r2SCAN run on Ga2ZnMgCa4 [R-3m] finished: K0 = 37 GPa
r2SCAN run on Mg3Mo2O11Se [P-1] finished: K0 = 105 GPa
r2SCAN run on Cr2GaN [P63/mmc] finished: K0 = 152 GPa
r2SCAN run on SnGaNb4C2 [P-6m2] finished: K0 = 178 GPa
r2SCAN run on Co4CuGa11 [P2/m] finished: K0 = 113 GPa
r2SCAN run on ZnCdO2 [P-4m2] finished: K0 = 127 GPa
r2SCAN run on PtNiTi2 [P4/mmm] finished: K0 = 187 GPa
r2SCAN+rVV10 run on AgC3N2H6S [P-1] finished: K0 = 18 GPa
r2SCAN run on PbBrF [P4/nmm] finished: K0 = 38 GPa
r2SCAN run on Sn4Rh4Sr3 [I-43m] finished: K0 = 86 GPa
r2SCAN run on HfTi2As [Cmcm] finished: K0 = 139 GPa
r2SCAN run on SnIn7Mg4 [P-1] finished: K0 = 46 GPa
r2SCAN run on Cr5Se8 [C2/m] finished: K0 = 58 GPa
r2SCAN run on Ni5Ta [F-43m] finished: K0 = 244 GPa
r2SCAN run on InBa3B9O18 [P6_3/m] finished: K0 = 63 GPa
r2SCAN run on PtNiMnTa [Pmmm] finished: K0 = 213 GPa
r2SCAN run on GaIn2Ir2 [Immm] finished: K0 = 159 GPa
r2SCAN run on Al2Mo [Cmcm] finished: K0 = 157 GPa
r2SCAN run on W2AmNaO8 [I-4] finished: K0 = 78 GPa
r2SCAN run on ZnNbTa2 [P2_1/m] finished: K0 = 170 GPa
r2SCAN run on LaZrZn2 [P4/mmm] finished: K0 = 74 GPa
r2SCAN+rVV10 run on RuFeCa2B2 [P-4m2] finished: K0 = 45 GPa
r2SCAN+rVV10 run on Cs2GeSe3 [C2/m] finished: K0 = 15 GPa
r2SCAN run on Sr2Pd3CuSi2 [P3m1] finished: K0 = 74 GPa
r2SCAN run on Sn2ZrCu2S5 [C2/m] finished: K0 = 42 GPa
r2SCAN run on TaZr2C2 [C2/c] finished: K0 = 190 GPa
r2SCAN run on Hf2Ni3P3 [Pnma] finished: K0 = 190 GPa
r2SCAN run on Cr4WSc [F-43m] finished: K0 = 227 GPa
r2SCAN run on GaPtMg2O6 [R3] finished: K0 = 191 GPa
r2SCAN+U run on TiCrYO6 [Cc] finished: K0 = 153 GPa
r2SCAN run on ScCuAg [I4mm] finished: K0 = 105 GPa
r2SCAN run on In2BaSi2 [Cmcm] finished: K0 = 50 GPa